formula	symmetry	case	functional	remark	result
rutile (titanium(IV) oxide)	-	vanadium substitutional on Ti, net spin moment: 0 μB for charge +1, 1 μB for charge 0	r2SCAN + one-dimensional multiphonon theory with HSE06 coupling	depends on the cell's size; from an extrapolated curve; other routes probably dominate; such values missed their lab check badly, and real capture can be far faster	σ$_{n}$(T = 300 K) for direct multiphonon capture of an electron at a defect of charge +1 3.1e-16 cm²
beta-trisilicon tetranitride	-	(Va$_\text{N}$ + H$_\text{i}$) complex, N site surrounded by 3 Si atoms averaging 1.74 Å away, m$_{tot}$(q = -2) = 0 μB, m$_{tot}$(q = -3) = 1 μB	HSE06 + one-dimensional multiphonon theory	the repulsion is overstated; such values missed their lab check badly, and real capture can be far faster	σ$_{n}$(T = 300 K) for direct multiphonon capture of an electron at a defect of charge -2 9.4e-24 cm²; σ$_{n}$(T = 450 K) for direct multiphonon capture of an electron at a defect of charge -2 2.6e-22 cm²; nonradiative electron capture coefficient at room temperature, direct multiphonon emission, for a center initially in charge state -2 1.3e-16 cm³/s; E$_{σ}$ for electron capture near 300 K, initial charge state q = -2 0.23 eV
diamond cubic Si	Fd-3m	B on Si's site next to interstitial Si, net spin 1 μB at charge 0 and 0 μB at charge -1	DD-r2SCAN + one-dimensional multiphonon theory with HSE06 coupling	one charge is never the lowest (negative U); such values missed their lab check badly, and real capture can be far faster	σ$_{n}$(T = 300 K) for direct multiphonon capture of an electron at a defect of charge 0 1.5e-14 cm²
4H-SiC	P63mc	Mg on Si's site next to Si on C's site, on the hexagonal site of Si and the quasi-cubic site of C, net spin 2 μB at charge +2 and 1 μB at charge +1, in a metastable form at charge +2	r2SCAN + one-dimensional multiphonon theory with HSE06 coupling	it has rearranged away from the named sites; one charge is never the lowest (negative U); depends on where the coupling is taken; such values missed their lab check badly, and real capture can be far faster	σ$_{p}$ (direct multiphonon, 300 K, q = +1) 1.9e-17 cm²
hexagonal gallium mononitride	-	(S$_\text{N}$ + H$_\text{i}$) complex, spin magnetic moments of 1 and 0 μB in charge states +1 and 0, respectively, metastable in charge state +1	DD-r2SCAN + one-dimensional multiphonon theory with HSE06 coupling	one charge is never the lowest (negative U); the pair isn't bound at some charges; from an extrapolated curve; other routes probably dominate; such values missed their lab check badly, and real capture can be far faster	σ$_{n}$(T = 300 K) for direct multiphonon capture of an electron at a defect of charge +1 2e-15 cm²
monoclinic gallium sesquioxide	-	(Zr$_\text{Ga}$ + Va$_\text{Ga}$) complex, on Ga bonded to 4 O at 1.84 Å on average and Ga bonded to 4 O at 1.84 Å on average, magnetization 2 μB per cell at charge +2 and 1 μB per cell at charge +1	DD-r2SCAN + one-dimensional multiphonon theory with HSE06 coupling	the same atoms are lower as another defect; one charge is never the lowest (negative U); the pair isn't bound at some charges; the carrier changes its orbital on the way; one vibration describes it poorly; from an extrapolated curve; other routes probably dominate; such values missed their lab check badly, and real capture can be far faster	σ$_{n}$(T = 300 K) for direct multiphonon capture of an electron at a defect of charge +2 4.4e-18 cm²
bixbyite diindium trioxide	-	Ir$_\text{In}$, In site surrounded by 6 O atoms averaging 2.18 Å away, m$_{tot}$(q = +2) = 2 μB, m$_{tot}$(q = +1) = 1 μB	DD-r2SCAN + one-dimensional multiphonon theory with HSE06 coupling	from an extrapolated curve; other routes probably dominate; such values missed their lab check badly, and real capture can be far faster	σ$_{n}$(T = 300 K) for direct multiphonon capture of an electron at a defect of charge +2 1.2e-17 cm²
monoclinic HfO2	P21/c	Ca on Hf's site next to a vacancy of O, on the O site with 3 Hf neighbours at a mean 2.08 Å, net spin 1 μB at charge +1 and 0 μB at charge 0	DD-r2SCAN + one-dimensional multiphonon theory with HSE06 coupling	one charge is never the lowest (negative U); the host also self-traps holes; from an extrapolated curve; near or past the s-wave limit, so it only shows fast capture; such values missed their lab check badly, and real capture can be far faster	σ$_{p}$ (direct multiphonon, 300 K, q = 0) 5e-14 cm²
alpha-Al2O3	R-3c	Ga on Al's site next to interstitial H, net spin 1 μB at charge -2 and 0 μB at charge -3, in a metastable form at charge -3	HSE06 + one-dimensional multiphonon theory	the pair isn't bound at some charges; depends on where the coupling is taken; such values missed their lab check badly, and real capture can be far faster	σ$_{n}$(T = 300 K) for direct multiphonon capture of an electron at a defect of charge -2 1.7e-22 cm²; σ$_{n}$(T = 450 K) for direct multiphonon capture of an electron at a defect of charge -2 7.4e-21 cm²; nonradiative electron capture coefficient at room temperature, direct multiphonon emission, for a center initially in charge state -2 3.3e-15 cm³/s; E$_{σ}$ for electron capture near 300 K, initial charge state q = -2 0.25 eV
C-type yttrium sesquioxide	-	H$_\text{i}$, net spin moment: 0 μB for charge +1, 1 μB for charge 0	DD-r2SCAN + one-dimensional multiphonon theory with HSE06 coupling	one charge is never the lowest (negative U); from an extrapolated curve; near or past the s-wave limit, so it only shows fast capture; such values missed their lab check badly, and real capture can be far faster	σ$_{n}$(T = 300 K) for direct multiphonon capture of an electron at a defect of charge +1 7.7e-13 cm²
HfZrO$_{4}$ (hafnium zirconate)	No. 7	Va$_\text{Hf}$, net spin moment: 0 μB for charge 0, 1 μB for charge -1	HSE06 + one-dimensional multiphonon theory	the same atoms are lower as another defect; a lower electronic state was found; the carrier changes its orbital on the way; one vibration describes it poorly; the host also self-traps holes; other routes probably dominate; such values missed their lab check badly, and real capture can be far faster	σ$_{p}$ (direct multiphonon, 300 K, q = -1) 2.9e-20 cm²; σ$_{p}$ (direct multiphonon, 450 K, q = -1) 1.3e-18 cm²; hole capture coefficient C$_{p}$ at room temperature by direct multiphonon capture, initial charge state -1 2.2e-13 cm³/s; apparent activation energy E$_{σ}$ for hole capture at charge -1, from the cross-section near 300 K 0.29 eV
zinc-blende GaAs	F-43m	Te on As's site next to a vacancy of Ga, net spin 1 μB at charge -1 and 0 μB at charge -2	HISS + one-dimensional multiphonon theory with HSE06 coupling	the carrier changes its orbital on the way; from an extrapolated curve; other routes probably dominate; such values missed their lab check badly, and real capture can be far faster	σ$_{n}$(T = 300 K) for direct multiphonon capture of an electron at a defect of charge -1 5e-21 cm²
wurtzite zinc monoxide	-	As$_\text{Zn}$, net spin moment: 1 μB for charge +2, 0 μB for charge +1	r2SCAN + one-dimensional multiphonon theory with HSE06 coupling	one charge is never the lowest (negative U); one vibration describes it poorly; from an extrapolated curve; near or past the s-wave limit, so it only shows fast capture; such values missed their lab check badly, and real capture can be far faster	σ$_{n}$(T = 300 K) for direct multiphonon capture of an electron at a defect of charge +2 1.2e-11 cm²
InGaZnO$_{4}$ (indium gallium zinc oxide)	No. 10	(Ga$_\text{Zn}$ + Va$_\text{In}$) complex, cation-ordered structure, In site coordinated by 6 O, average distance 2.19 Å, total magnetic moment 2 μB for q = +2 and 1 μB for q = +1	DD-r2SCAN + one-dimensional multiphonon theory with HSE06 coupling	the same atoms are lower as another defect; from an extrapolated curve; such values missed their lab check badly, and real capture can be far faster	σ$_{p}$ (direct multiphonon, 300 K, q = +1) 4.5e-18 cm²
α-quartz SiO2	P3221	C on Si's site next to F on O's site, net spin 0 μB at charge +1 and 1 μB at charge 0, in a metastable form at charge +1	r2SCAN + one-dimensional multiphonon theory with HSE06 coupling	it has rearranged away from the named sites; the carrier changes its orbital on the way; such values missed their lab check badly, and real capture can be far faster	σ$_{p}$ (direct multiphonon, 300 K, q = 0) 2.7e-19 cm²
rutile SnO2	P42/mnm	Fe on Sn's site, net spin 4 μB at charge 0 and 5 μB at charge -1	HISS + one-dimensional multiphonon theory with HSE06 coupling	from an extrapolated curve; other routes probably dominate; such values missed their lab check badly, and real capture can be far faster	σ$_{p}$ (direct multiphonon, 300 K, q = -1) 2.2e-17 cm²